Formula, Space group, Case, Functional, Remark, me* [m0]
Cl3 Na2 Tl1, Immm, -, DFT (r2SCAN), -, 0.80
At3 In1, C2/m, -, r²SCAN+D3(BJ), doubtful, 0.67
Ba1 Sr1 Te2, R3m, -, AK13, -, 0.60
O6 Pb1 Ta2, P4/mmm, -, DFT (LDA), doubtful, 0.43
Ag1 Al2 Na1 S4, I4̄, -, DFT (PBEsol), -, 0.24
As1 Na1 S2, C2/c, -, DFT (r2SCAN), -, 0.40
Hg1 Pb3 Te4, R3m, -, r²SCAN+rVV10, -, 0.12
Ge1 K4 Se2 Sn1 Te2, Pm, -, r²SCAN+rVV10+SOC, -, 0.36
Zn2HfO4, Cmmm, -, MS2, -, 0.30
Ge1 O8 S2, C2/m, -, PBEsol+D3(BJ), -, 0.88
As1 B3 P1 Sb1, Cm, -, DFT (r2SCAN), -, 0.29
Cd1 Mg3 O6 Zn2, P3m1, -, DFT (LDA), -, 0.28
Rb2CsKAg4Te4, C2/m, -, DFT (PBEsol), -, 0.06
B1 Mg3 N3, P4/mmm, started as P4/mmm, TASK, -, 0.36
Zr2TiS3Se3, P3m1, -, rVV10, doubtful: the gap is so narrow that the bands may be inverted, 0.85
Ti4Pt4Ge3Si, Amm2, -, DFT (PBEsol), doubtful, 0.56
NaCu3Se2, P-3m1, -, DFT (LDA), doubtful: it relaxed to a cell whose proportions differ from the given one's by over 8%, 0.33
Sn1 Sr1 Te2, R3̄m, -, HLE17, -, 0.27
P2 Sr1 Zn2, P3̄m1, -, vdW-DF-C09, doubtful, 0.31
Cd1 Se1 Te5 Zn5, Cm, -, DFT (PBEsol), -, 0.08
Cu1 N1 O3, R3̄c, -, hybrid DFT (HSE06), doubtful, 3.95
Ga1 O4 V1, C2/m, -, r²SCAN+D3(BJ), doubtful, 1.88
Au3 Br1 Se3 Te1, R3m, -, DFT (PBEsol), doubtful: it relaxed to a cell whose proportions differ from the given one's by over 8%, 0.56
Ba2 O5 Y2, C2/m, -, optB86b-vdW, -, 0.71
Rb2PdAsP, P21/m, -, optB88-vdW, doubtful, 0.57
Cd5 Se3 Te3 Zn1, P3m1, -, DFT (r2SCAN), -, 0.10
Br4 Hf1 I2 Rb2, C2/m, -, DFT (PBEsol), doubtful, 1.30
Li1 Na1 O2, P6₃/mmc, -, DFT (PBEsol), -, 0.55
K4 O6 S1 Se1, P3m1, -, DFT (LDA), -, 1.91
RbMgP, P4/nmm, -, DFT (LDA), -, 0.16
In1 O1 P1 S3, P1, -, DFT (LDA), -, 0.39
Bi1 La1 O6 Pt1, P312, -, DFT (r2SCAN), -, 0.95